Computed values

tetragonal InTe (+2.4% [001] uniaxial strain) was studied in DFT (PBEsol), where its reflectance at 589 nm equals 53.53 %, its refractive index at 589 nm equals 5.268, its extinction coefficient at 589 nm equals 2.461, its refractive index at 193 nm equals 0.928 and its extinction coefficient at 193 nm equals 2.101.